DFT results

* Co2HfSi2 (I4/mmm, no. 139), point defect Pt_Co, substitution level 1/10: SevenNet-0 (machine-learned potential) substitutional energy -0.14 eV
* GeSe2 (I-42d, no. 122), point defect Te_Se, substitution level 1/32: DFT (LDA) (remark: doubtful: it includes the strain energy of another functional's geometry) substitutional energy 0.47 eV
* RhGe4 (P3121, no. 152), point defect In_Ge (site 1 of 3), substitution level 1/24: DFT-PBEsol substitutional energy 0.27 eV
* RuSn2 (I4/mcm, no. 140), point defect W_Sn, substitution level 1/16: BEEF-vdW (remark: doubtful: it includes the strain energy of another functional's geometry) substitutional energy 1.81 eV
* Y6FeIn2 (P-62m, no. 189), point defect Al_In, substitution level 1/6: DFT-r2SCAN substitutional energy 0.60 eV
* Ba2MgO3 (C2/c, no. 15), point defect S_O (site 1 of 4), substitution level 1/12: r2SCAN+D3(BJ)-ATM substitutional energy 2.30 eV
* Mg2SiO4 (Fd-3m, no. 227), point defect Zn_Si, substitution level 1/8: mBEEF (remark: doubtful: it includes the strain energy of another functional's geometry) substitutional energy 9.02 eV
* BaY2O4 (Cmcm), F substituting for O (next to 2 Y), 1 in 16: DFT-HSE06 substitutional energy 0.37 eV
* Ba2LaAg5S6 (C2/m, no. 12), point defect O_S (next to 5 Ag), substitution level 1/12: DFT-PBEsol (remark: doubtful: it relaxed to a cell whose proportions differ from the given one's by over 8%) substitutional energy 0.07 eV
* CsLiCl2 (P4/nmm), Se substituting for Cl (6-fold site), 1 in 16: SevenNet-l3i5 (machine-learned potential) substitutional energy 2.86 eV
* Ba3Cr2O8 (R-3m), W substituting for Cr, 1 in 4: vdW-DF2 (remark: doubtful: it includes the strain energy of another functional's geometry) substitutional energy -0.69 eV
* In6N3PAs2 (P3m1, no. 156), point defect Mg_In (site 1 of 6), substitution level 1/18: DFT (LDA) (remark: doubtful: it includes the strain energy of another functional's geometry) substitutional energy -0.50 eV
* Hf5S4Se4Te2 (Cm, no. 8), point defect Bi_Se (site 3 of 4), substitution level 1/8: r2SCAN+D3(BJ) substitutional energy 3.04 eV
* InGa7Sb8 (Cm, no. 8), point defect As_Sb (site 8 of 8), substitution level 1/24: DFT-r2SCAN substitutional energy -0.22 eV
* CaCuF5 (C2/c, no. 15), point defect Y_Ca, substitution level 1/4: r2SCAN+D3(BJ)-ATM (remark: not the ground state; doubtful: it includes the strain energy of another functional's geometry) substitutional energy -4.36 eV
* wurtz-stannite AgCd2GaS4, point defect Ti_Ga, substitution level 1/4: DFT-HSE06 substitutional energy -1.16 eV
* Mg2RhGa (P63/mmc, no. 194), point defect Si_Ga, substitution level 1/8: DFT-HSE06 (remark: doubtful: it includes the strain energy of another functional's geometry) substitutional energy -0.38 eV
* Mg2IrInO6 (R3), Ru substituting for Ir, 1 in 4: optB88-vdW (remark: not the ground state; doubtful: it includes the strain energy of another functional's geometry) substitutional energy -0.84 eV
* Mg2C3 (C2/m, no. 12), point defect B_C (5-fold site), substitution level 1/36: DFT-PBEsol substitutional energy 1.24 eV
* Ge2S3Se (Cm, no. 8), point defect As_Se, substitution level 1/6: r2SCAN+D3(BJ) substitutional energy 1.42 eV
* Ba2WO5 (Pnma, no. 62), point defect Au_W, substitution level 1/4: DFT-PBEsol substitutional energy 10.88 eV
* RbTlS5 (Cm), Cl substituting for S (site 3 of 3), 1 in 20: DFT-HSE06 substitutional energy 0.15 eV
* ZrZn3 (Pm-3m, no. 221), point defect W_Zr, substitution level 1/8: TM (remark: doubtful: it includes the strain energy of another functional's geometry) substitutional energy 1.23 eV
* AgBiF5 (C2/c, no. 15), point defect Hg_Ag, substitution level 1/4: PET-OMat-S (machine-learned potential) substitutional energy -0.57 eV
* MgVI4 (R-3m, no. 166), point defect Sr_Mg, substitution level 1/4: r2SCAN+D3(BJ)-ATM substitutional energy -1.58 eV
* Fe5Si3 (P63/mcm, no. 193), point defect In_Fe (15-fold site), substitution level 1/20: DFT-HSE06 substitutional energy 2.00 eV
* CuInSiTe4 (I-4, no. 82), point defect Co_Cu, substitution level 1/5: DFT (LDA) (remark: doubtful: it includes the strain energy of another functional's geometry) substitutional energy 1.75 eV
* In5GaSb6 (Pmm2), Cd substituting for In (site 1 of 3), 1 in 20: PET-OMAD-S (machine-learned potential) substitutional energy 0.40 eV
* Sc3Ir2Ni (P-3m1, no. 164), point defect Co_Ir (site 2 of 3), substitution level 1/12: MACE-MPA-0 (machine-learned potential) substitutional energy 1.21 eV
* TiRh3 (Pm-3m, no. 221), point defect Cu_Ti, substitution level 1/8: SOGGA (remark: doubtful: it includes the strain energy of another functional's geometry) substitutional energy 3.17 eV
* CaAu2Ge2 (I4/mmm, no. 139), point defect Al_Ge, substitution level 1/10: DFT-r2SCAN substitutional energy -0.49 eV
* anti-ThCr2Si2-type La2BiO2, point defect Re_Bi, substitution level 1/5: vdW-DF-cx (remark: doubtful: it includes the strain energy of another functional's geometry) substitutional energy 6.58 eV